DFT results

Task: estimate the HSE06 result for Si1 Sn1 (No. 44).
Answer: calculated minimum direct band gap 0.332 eV

Q: What does PBE give for the (11-20) Cs2 O1 surface (No. 166) (10.7 Å slab)?
A: The surface energy per unit area is 0.15 J/m^2.

Task: estimate the r2SCAN result for K2Na2H4Se3S (Cm).
Answer: volume per atom 22.6 Å3/atom

Task: estimate the PBEsol result for a neutral Li vacancy (V_Li) in Cd1 Li2 Pd1 (No. 225) (32-atom cell, chemical potentials of the pure elements).
Answer: defect formation enthalpy ΔHf 1.04 eV

Q: What does LDA give for Ge2 Hf3 Rh3 Si1 (No. 174) (remark: doubtful: it includes the strain energy of another functional's geometry)?
A: The ΔE_mix vs. P-62m HfRhGe and P-62m HfRhSi is 1.370 meV per atom.

Q: What does PBE give for the (111) fluorite-type NiSi2 surface (12.4 Å slab) (remark: doubtful: it includes the strain energy of another functional's geometry)?
A: The surface energy per unit area is 0.98 J/m^2.

Task: estimate the r2SCAN result for CaSnO3 (R-3) (remark: doubtful).
Answer: orientationally averaged effective hole mass (harmonic average) 2.276 m_0

Q: What does PBEsol give for MnFeGe4 (I422)?
A: The unit-cell edge length a is 5.839 Å, the unit cell dimension c is 4.894 Å, the crystal density is 7.987 g/cm^3, the mean nearest-neighbour distance is 2.496 Å and the minimum nearest-neighbour distance is 2.447 Å.

Q: What does PBE0@PBE give for the (11-20) Cd1 S1 Se1 Zn1 surface (No. 156) (4.0 Å slab)?
A: The valence band maximum below the vacuum level is 7.21 eV.

Q: What does PBE give for Ge1 Hf2 O8 Si1 (No. 21)?
A: The ΔEf is -2.71 eV/atom.

Task: estimate the PBEsol+U result for Mg1 O6 P2 (No. 12).
Answer: effective mass of electrons 0.46 m_0

Q: What does PBEsol give for the (110) body-centered cubic Au surface (11.5 Å slab)?
A: The mean nearest-neighbour distance is 2.806 Å, the slab thickness between the outermost nuclei is 9.163 Å and the minimum nearest-neighbour distance is 2.804 Å.